DFT results

Calculations on MoMgSrBaO6 (space group F-43m) with DFT-HSE06 (remark: doubtful: it includes the strain energy of another functional's geometry) yield a mixing enthalpy with respect to Fm-3m Ba2MgMoO6 and Fm-3m Sr2MgMoO6 of 6.226 meV/atom.